RPA@r²SCAN predicts that CoTi2Te4 (C2/m) (remark: doubtful: it includes the strain energy of another functional's geometry) has a ΔHf of -0.58 eV/atom.
MACE-MPA-0 (machine-learned potential) gives tetragonal Sc2PtGa (P4/mmm) a ΔHf of -0.92 eV/atom.
mBEEF gives ScCd2Zn (Fm-3m) a ΔHf of -0.21 eV/atom.
r2SCAN meta-GGA gives hexagonal Ta4ZnSnC2 (P-6m2) a ΔHf of -0.40 eV/atom.
MACE-MPA-0 (machine-learned potential) gives hexagonal TaWIr6 (P-6m2) a ΔHf of -0.48 eV/atom.
r²SCAN+SOC predicts that tetragonal Ru4ZnGa5 (P4/mmm) has a ΔHf of -0.27 eV/atom.
r2SCAN meta-GGA predicts that monoclinic RhSiS (P2_1/c) has a ΔHf of -0.64 eV/atom.
WC predicts that Au2In2Sb (P3m1) (remark: doubtful: it includes the strain energy of another functional's geometry) has a ΔHf of -0.03 eV/atom.
r2SCAN meta-GGA predicts that orthorhombic NbVNi8 (Pmmm) has a ΔHf of -0.06 eV/atom.
r2SCAN meta-GGA gives BeCu2SiTeSe3 (Pm) (remark: doubtful: it includes the strain energy of another functional's geometry) a ΔHf of -0.30 eV/atom.
MACE-MPA-0 (machine-learned potential) predicts that trigonal Ni2Mn (P-3m1) (remark: not the ground state) has a ΔHf of 0.03 eV/atom.
DFT (PBEsol) gives La3Rh2ZnGa2 (Imm2) a ΔHf of -0.58 eV/atom.